DFT results

LuMgHfN$_{3}$ (Imm2, No. 44)
functional: r²SCAN
atomic volume: 11.9 Å3/atom

Zr12P13Se11 (Pmm2)
functional: two-component LDA
perfect-crystal positron annihilation lifetime: 166 ps

LaCuI4 (I41/a)
functional: HSE
calculated minimum direct energy gap: 3.21 eV

Pd$_{3}$Tl (Pm$\bar{3}$m, No. 221)
functional: r²SCAN
density ρ: 13.12 g/cm³
cohesive energy (E$_{coh}$): 3.81 eV atom⁻¹
total DOS at the Fermi energy: 0.857 per eV per atom

LaNi$_{4}$In (F$\bar{4}$3m, No. 216)
functional: r²SCAN
density ρ: 8.92 g/cm³
cohesive energy (E$_{coh}$): 4.42 eV atom⁻¹
total DOS at the Fermi energy: 0.509 per eV per atom

BaAgSb (P6$_{3}$/mmc, No. 194)
functional: r²SCAN
density ρ: 6.38 g/cm³
cohesive energy (E$_{coh}$): 3.42 eV atom⁻¹

RbAlW2O8 (P-3m1)
functional: r²SCAN
optical dielectric constant calculated with r2SCAN: 2.74

GaP:Cd (N_Cd = 1×10¹⁵ cm⁻³, ε = +0.39%)
functional: VASP (PBEsol)
remark: the next with an even envelope
level spacing ΔE (ground to next level): 20.2 meV

KCo$_{3}$O$_{6}$ (P$\bar{3}$1m, No. 162)
functional: r²SCAN+U
largest atomic magnetic moment: 1.04 μ_B
saturation magnetization: 0.00 T
energy of the lowest non-ferromagnetic order relative to the ferromagnetic state: -17 meV per magnetic atom

YOBr (P4/nmm), (001) surface
functional: DD-RSH-CAM, with the vacuum from r²SCAN+rVV10
ionization energy (IE) calculated with the DD-RSH-CAM hybrid functional: 8.64 eV
electron affinity (EA) from the DD-RSH-CAM hybrid functional: 1.78 eV

AcMgI (P$\bar{3}$m1, No. 164)
functional: vdW-DF-cx
calculated band gap: 0.00 eV

Sr2FeH6 (Fm-3m)
functional: HSE
calculated band gap: 3.73 eV

Ge with 35% Si, doped with 10^19.4 cm⁻³ Ga, grown at 850 °C with 10^−1.5 bar of hydrogen, annealed at 650 °C
functional: our DFT code (r²SCAN)
remark: in holes, at the solubility limit
base-10 logarithm of the doping limit per cm³: 20.77

ScCuSn (P6$_{3}$mc, No. 186), (10$\bar{1}$2) face
functional: r²SCAN
surface energy: 1.34 J m⁻²

cation-first Al$_{3}$GaAs$_{4}$/GaAs interface with GaAs under −1% strain
functional: VASP (PBE)
remark: positive if it keeps its carrier in the second material
ΔE$_{v}$: 0.381 eV
conduction-band discontinuity ΔE$_{C}$: 0.203 eV

Mg$_{2}$Cu$_{3}$Zn (R$\bar{3}$m, No. 166)
functional: r²SCAN
net spin moment: 0.00 μ_B/atom